MnSTe (space group F4̄3m, No. 216) (on the lattice of ReSTe) was studied in PET-OMat-S (machine-learned potential) (remark: without LO-TO splitting), where its top zone-centre optical mode equals 385 1/cm.
CdZnTe₂ (space group Pmc2₁, No. 26) (+3% shear strain between [100] and [001]) was studied in DFT-PBEsol, where its lowest optical phonon frequency at Γ (imaginary shown as negative) equals 29.55 1/cm.
Cs₄ZnP₂ (space group R3̄m, No. 166) (-0.8% biaxial strain in the (0001) plane) was studied in HISS+SOC, where its calculated energy band gap equals 1.75 eV.
ScAl₂N₃ (space group I4̄m2, No. 119) was studied in DFT-PBEsol (remark: without LO-TO splitting), where its top zone-centre optical mode equals 744 1/cm.
Na₂ZnSiSe₂S₂ (space group C2, No. 5) was studied in optPBE-vdW, where its volume per atom equals 23.9 A^3/atom.
MnZn₄ (space group Im3̄m, No. 229) was studied in MVS (remark: not the ground state), where its density of states within about 0.4 eV of the Fermi energy equals 0.602 states/eV per atom and its largest on-site spin moment equals 3.386 μB.
Within DFT-HSE06, HfMoN₂ (space group P6̄, No. 174) (remark: doubtful: it includes the strain energy of another functional's geometry) is found to have a heat of formation of -1.04 eV atom⁻¹.
ScAgSSe (space group Cm, No. 8) (-3% biaxial strain in the (010) plane, other dimensions held) was studied in DFT-PBEsol, where its lowest optical phonon frequency at Γ (imaginary shown as negative) equals 64.85 1/cm.